DFT results

With r2SCAN, we obtain for Ga₂PdLa in Cmcm (spin polarization neglected) a D_calc of 7.74 g/cc, a cohesive energy of the solid of 4.22 eV atom⁻¹ and a DOS at the Fermi level of 0.466 per eV per atom.
Calculations on Nb₅B₈O₂ in P3̄m1 with r2SCAN yield a D_calc of 6.46 g/cc, a cohesive energy of the solid of 6.93 eV atom⁻¹ and a DOS at the Fermi level of 0.244 per eV per atom.
With r2SCAN, we obtain for PaSrF₇ in P2₁/m a D_calc of 5.67 g/cc, a decomposition energy ΔE_d (compound minus competing phases) of -3 meV per atom and a cohesive energy of the solid of 5.73 eV atom⁻¹.
With r2SCAN, we obtain for Cs2Ba2Mg3(CO3)6 in R-3 a D_calc of 3.79 g/cc, a decomposition energy ΔE_d (compound minus competing phases) of 23 meV per atom and a cohesive energy of the solid of 5.67 eV atom⁻¹.
With r2SCAN, we obtain for IrLu₃ in Pnma a D_calc of 12.14 g/cc, a decomposition energy ΔE_d (compound minus competing phases) of -5 meV per atom, a cohesive energy of the solid of 5.69 eV atom⁻¹ and a DOS at the Fermi level of 0.66 per eV per atom.
With r2SCAN, we obtain for CuNi₅Mg₂B in I4mm a D_calc of 6.78 g/cc, a decomposition energy ΔE_d (compound minus competing phases) of 7 meV per atom, a cohesive energy of the solid of 4.31 eV atom⁻¹ and a DOS at the Fermi level of 0.13 per eV per atom.
With r2SCAN, we obtain for AlBa₂SbO₆ in Fm3̄m a D_calc of 6.81 g/cc, a decomposition energy ΔE_d (compound minus competing phases) of 14 meV per atom and a cohesive energy of the solid of 5.43 eV atom⁻¹.
Calculations on Al₂TeSe₂ in I4₁md with r2SCAN+rVV10 yield a D_calc of 4.00 g/cc, a decomposition energy ΔE_d (compound minus competing phases) of -18 meV per atom and a cohesive energy of the solid of 3.93 eV atom⁻¹.
Calculations on K₃PO₄ (tripotassium phosphate) in Pnma with r2SCAN yield a D_calc of 2.63 g/cc, a decomposition energy ΔE_d (compound minus competing phases) of -186 meV per atom and a cohesive energy of the solid of 4.56 eV atom⁻¹. Experiment gives it a density of 2.564 g/cm³ (rhombic, specific gravity).
Calculations on Ir₂RhNi in I4̄m2 with r2SCAN yield a D_calc of 17.09 g/cc, a decomposition energy ΔE_d (compound minus competing phases) of 17 meV per atom, a cohesive energy of the solid of 6.09 eV atom⁻¹ and a DOS at the Fermi level of 1.09 per eV per atom.
Calculations on CsPb2AlTe4 in I-42m with r2SCAN+rVV10 yield a D_calc of 6.40 g/cc, a decomposition energy ΔE_d (compound minus competing phases) of 125 meV per atom and a cohesive energy of the solid of 3.21 eV atom⁻¹.
Calculations on TlSn2Br5 in I4/mcm with r2SCAN+rVV10 yield a D_calc of 5.70 g/cc, a decomposition energy ΔE_d (compound minus competing phases) of -17 meV per atom and a cohesive energy of the solid of 2.97 eV atom⁻¹.
Calculations on NiScP in Pnma with r2SCAN yield a D_calc of 5.39 g/cc, a decomposition energy ΔE_d (compound minus competing phases) of -68 meV per atom, a cohesive energy of the solid of 5.30 eV atom⁻¹ and a DOS at the Fermi level of 0.05 per eV per atom.
Calculations on SiS₂O₈ in R3̄ with r2SCAN+D4 yield a D_calc of 2.95 g/cc and a decomposition energy ΔE_d (compound minus competing phases) of -34 meV per atom.
With r2SCAN+rVV10, we obtain for IrOsCa₂ in Fm3̄m (spin polarization neglected) a D_calc of 9.99 g/cc, a cohesive energy of the solid of 4.61 eV atom⁻¹ and a DOS at the Fermi level of 1.303 per eV per atom.
Calculations on K₂SiS₃ (potassium metathiosilicate) in C2/m with r2SCAN yield a D_calc of 2.05 g/cc, a decomposition energy ΔE_d (compound minus competing phases) of -30 meV per atom and a cohesive energy of the solid of 3.84 eV atom⁻¹.